* Ti2Br3F3 [Amm2]: r2SCAN+rVV10 average volume per atom 22.6 Å^3/atom
* Cd2SiTe4 [I-4]: HSEsol theoretical band gap E_g 1.84 eV